monoclinic CuMnGaS3 (space group Cm, monoclinic), (1 1 2) slab | r²SCAN | surface energy: 0.59 J/m2
Co4ZnSi3 (space group R3), (2-1-13) surface | r²SCAN | surface energy: 2.06 J/m2
tetragonal Mn5Co3 (space group P4/mmm, tetragonal), (1 0 0) slab | r²SCAN | surface energy: 2.10 J/m2
orthorhombic Rb2LaNb2O7 (space group Cmcm, orthorhombic), (1 0 0) slab | r²SCAN | surface energy: 0.14 J/m2
monoclinic LaBi2O4Br (space group P21/c, monoclinic), (1 0 0) slab | r²SCAN | surface energy: 0.29 J/m2
orthorhombic Ba2CdAs2 (space group Cmc21, orthorhombic), (0 0 1) slab | r2SCAN+rVV10 (remark: may be polar) | surface energy: 0.74 J/m2
Ba3Gd2O7 (space group I4/mmm), (110) surface | r²SCAN | surface energy: 0.58 J/m2
cubic Mg2Ir6B (space group Fm-3m, cubic), (1 0 0) slab | r²SCAN | surface energy: 2.54 J/m2